Simulation summary

With PBEsol+DMFT at 600 K with no U on the anions, we obtain for BaDy$_2$CoO$_5$ (Immm) (remark: 4f levels left out) a DMFT absorption onset (α = 5 μm⁻¹) in the insulating state of 3.6 eV, an optical absorption coefficient α at λ = 633 nm (DMFT) of 0.4 per μm, a reflectance at a wavelength of 633 nm from dynamical mean-field theory of 15 %, a paramagnetic-phase gap from DMFT optics of 1.2 eV and a solar-weighted absorptance of the 200-nm-thick insulator film from dynamical mean-field theory of 10 %.
With PBEsol+DMFT at 600 K with no U on the anions, we obtain for Co$_2$Mn$_3$O$_8$ (Pmn2$_1$) a DMFT absorption onset (α = 5 μm⁻¹) in the insulating state of 1.8 eV, an optical absorption coefficient α at λ = 633 nm (DMFT) of 7.4 per μm, a reflectance at a wavelength of 633 nm from dynamical mean-field theory of 25 %, a paramagnetic-phase gap from DMFT optics of 1.4 eV and a solar-weighted absorptance of the 200-nm-thick insulator film from dynamical mean-field theory of 48 %.
With PBEsol+DMFT at 600 K with no U on the anions, we obtain for SrCo$_2$(PO$_4$)$_2$ (P$\bar{3}$) a DMFT absorption onset (α = 5 μm⁻¹) in the insulating state of 5.2 eV, an optical absorption coefficient α at λ = 633 nm (DMFT) of 0.0 per μm, a reflectance at a wavelength of 633 nm from dynamical mean-field theory of 6 %, a paramagnetic-phase gap from DMFT optics of 4.0 eV and a solar-weighted absorptance of the 200-nm-thick insulator film from dynamical mean-field theory of 0.00 %.
With PBEsol+DMFT at 600 K with no U on the anions, we obtain for BaCo2(AsO4)2 (R-3) a DMFT absorption onset (α = 5 μm⁻¹) in the insulating state of 4.0 eV, an optical absorption coefficient α at λ = 633 nm (DMFT) of 0.0 per μm, a reflectance at a wavelength of 633 nm from dynamical mean-field theory of 11 %, a paramagnetic-phase gap from DMFT optics of 2.0 eV and a solar-weighted absorptance of the 200-nm-thick insulator film from dynamical mean-field theory of 2 %.
Calculations on BaSrMn2O6 (P63/mmc) with PBEsol+DMFT at 600 K with no U on the anions yield a DMFT absorption onset (α = 5 μm⁻¹) in the insulating state of 1.8 eV, an optical absorption coefficient α at λ = 633 nm (DMFT) of 8.1 per μm, a reflectance at a wavelength of 633 nm from dynamical mean-field theory of 26 %, a paramagnetic-phase gap from DMFT optics of 1.4 eV and a DMFT solar absorptance of a 200 nm film of 50.1 %.
Calculations on alpha-quartz-type iron phosphate with PBEsol+DMFT at 600 K with no U on the anions yield a DMFT absorption onset (α = 5 μm⁻¹) in the insulating state of 5.0 eV, an optical absorption coefficient α at λ = 633 nm (DMFT) of 0.0 per μm, a reflectance at a wavelength of 633 nm from dynamical mean-field theory of 6 %, a paramagnetic-phase gap from DMFT optics of 4.4 eV and a solar-weighted absorptance of the 200-nm-thick insulator film from dynamical mean-field theory of 0.00 %.
With r2SCAN+DMFT at 600 K with no U on the anions, we obtain for SrV3O7 (Pmmn) a DMFT absorption onset (α = 5 μm⁻¹) in the insulating state of 2.0 eV, a solar-weighted absorptance of the 200-nm-thick insulator film from dynamical mean-field theory of 38 %, an optical absorption coefficient α at λ = 633 nm (DMFT) of 4.8 per μm, a reflectance at a wavelength of 633 nm from dynamical mean-field theory of 14 % and a paramagnetic-phase gap from DMFT optics of 1.4 eV.
With r2SCAN+DMFT at 600 K with no U on the anions, we obtain for Nd$_4$Ni$_3$MnO$_{12}$ (P$\bar{1}$) a DMFT absorption onset (α = 5 μm⁻¹) in the insulating state of 1.0 eV, a DMFT solar absorptance of a 200 nm film of 81.4 %, an optical absorption coefficient α at λ = 633 nm (DMFT) of 9.9 per μm and a reflectance at a wavelength of 633 nm from dynamical mean-field theory of 18 %.